Simulation summary

G0W0 from r²SCAN predicts that rhombohedral ScInTe3 (space group R3m, rhombohedral) (start: r²SCAN, carriers: holes) has a G0W0 hole effective mass along the lightest direction of 0.27 m₀, a one-shot GW effective mass of holes in the heaviest direction of 10.07 m₀, an assured m*_DOS,h (G₀W₀) of 0.67 m₀, a G0W0 Fermi surface complexity factor for holes of 2.1 and an assured hole Fermi-surface complexity factor N_v*K* at the G₀W₀ level of 2.1.
G0W0 from HSE06 gives InSbTe3 (space group R3m) (start: HSE06, carriers: holes) a G0W0 hole effective mass along the lightest direction of 0.26 m₀, a one-shot GW effective mass of holes in the heaviest direction of 0.30 m₀, an assured m*_DOS,h (G₀W₀) of 0.57 m₀, a G0W0 Fermi surface complexity factor for holes of 3.0 and an assured hole Fermi-surface complexity factor N_v*K* at the G₀W₀ level of 3.0.
G0W0 from r²SCAN gives SrSn3Te4 (space group Pm) (start: r²SCAN, carriers: holes) a G0W0 hole effective mass along the lightest direction of 0.06 m₀, a one-shot GW effective mass of holes in the heaviest direction of 0.12 m₀, an assured m*_DOS,h (G₀W₀) of 0.08 m₀, a G0W0 Fermi surface complexity factor for holes of 1.1 and an assured hole Fermi-surface complexity factor N_v*K* at the G₀W₀ level of 0.9.
G0W0 from r²SCAN predicts that monoclinic LiAsO3 (space group C2/c, monoclinic) (start: r²SCAN, carriers: holes) has a G0W0 hole effective mass along the lightest direction of 2.61 m₀, a one-shot GW effective mass of holes in the heaviest direction of 10.03 m₀, an assured m*_DOS,h (G₀W₀) of 5.16 m₀, a G0W0 Fermi surface complexity factor for holes of 1.5 and an assured hole Fermi-surface complexity factor N_v*K* at the G₀W₀ level of 1.5.
G0W0 from r²SCAN predicts that monoclinic YTa3O9 (space group P21/m, monoclinic) (start: r²SCAN, carriers: holes) has a G0W0 hole effective mass along the lightest direction of 1.00 m₀, a one-shot GW effective mass of holes in the heaviest direction of 9.24 m₀, an assured m*_DOS,h (G₀W₀) of 2.20 m₀, a G0W0 Fermi surface complexity factor for holes of 1.7 and an assured hole Fermi-surface complexity factor N_v*K* at the G₀W₀ level of 1.6.
G0W0 from HSE06 predicts that rhombohedral Hg4ZnS5 (space group R3m, rhombohedral) (start: HSE06, carriers: holes) has a G0W0 hole effective mass along the lightest direction of 0.68 m₀, a one-shot GW effective mass of holes in the heaviest direction of 7.46 m₀, an assured m*_DOS,h (G₀W₀) of 1.78 m₀, a G0W0 Fermi surface complexity factor for holes of 2.5 and an assured hole Fermi-surface complexity factor N_v*K* at the G₀W₀ level of 2.5.
G0W0 from r²SCAN predicts that tetragonal Zn2SnS4 (space group I-4, tetragonal) (start: r²SCAN, carriers: holes) has a G0W0 hole effective mass along the lightest direction of 0.90 m₀, a one-shot GW effective mass of holes in the heaviest direction of 1.16 m₀, an assured m*_DOS,h (G₀W₀) of 1.31 m₀, a G0W0 Fermi surface complexity factor for holes of 1.6 and an assured hole Fermi-surface complexity factor N_v*K* at the G₀W₀ level of 1.6.
G0W0 from r²SCAN gives monoclinic Ga3BN4 (space group Cm, monoclinic) (start: r²SCAN, carriers: holes) a G0W0 hole effective mass along the lightest direction of 0.35 m₀, a one-shot GW effective mass of holes in the heaviest direction of 2.29 m₀, an assured m*_DOS,h (G₀W₀) of 1.15 m₀, a G0W0 Fermi surface complexity factor for holes of 1.8 and an assured hole Fermi-surface complexity factor N_v*K* at the G₀W₀ level of 1.8.
G0W0 from r²SCAN gives Ba5Si8O21 (space group C2/c) (start: r²SCAN, carriers: holes) a G0W0 hole effective mass along the lightest direction of 40.37 m₀, an assured m*_DOS,h (G₀W₀) of 9.88 m₀, a G0W0 Fermi surface complexity factor for holes of 0.1 and an assured hole Fermi-surface complexity factor N_v*K* at the G₀W₀ level of 0.1.